Simulation summary

ThCuP2 (thorium copper phosphide) [P4/nmm], (102) surface plane; r2SCAN (remark: on (102), nearest to P and Th); barrier to splitting adsorbed NH3 in r2SCAN: 0.51 eV; transition-state energy for splitting NH3 in r2SCAN: -0.57 eV; energy of NH3's fragments side by side in r2SCAN: -1.94 eV
ZrCuSi2 (zirconium copper silicide) [P4/nmm], (111) surface plane; r2SCAN (remark: on (111), nearest to Cu and Zr); barrier to splitting adsorbed NH3 in r2SCAN: 1.14 eV; transition-state energy for splitting NH3 in r2SCAN: -0.08 eV
EuNiIn2 [Cmcm], (112) surface; r2SCAN; barrier to splitting adsorbed NH3 in r2SCAN: 0.92 eV; barrier to splitting gaseous NH3 in r2SCAN: 0.03 eV; energy of NH3's fragments side by side in r2SCAN: -0.98 eV; transition-state energy for splitting NH3 in r2SCAN: 0.03 eV; adsorption energy of whole NH3 in r2SCAN: -0.88 eV